First-principles data

Σ31 (7-32)[11-2] symmetric tilt grain boundary in bcc Mo by DFT (r2SCAN) (remark: this method missed its lab check) => GBE 2.084 J/m^2, areal excess volume 0.26 Å